α-alumina (R-3c, No. 167), oxygen-lanthanum pair (O_i–La_Al), charge -1, spin 1/2, about C1 symmetry, nucleus: O with 4 Al at 1.82 to 2.02 Å, 3.9 Å from the atom with the most spin / DD-PBE0 on HSE06 geometries (remark: this charge is never the stable one) / Fermi contact hyperfine coupling a_iso of ¹⁷O -15.4 MHz / ¹⁷O anisotropic HFCC A_aniso (A∥ = A_iso + 2A_aniso) -4.02 MHz / ¹⁷O quadrupole coupling constant 2.20 MHz / N↑ − N↓ in the atom's Voronoi cell 0.021 electrons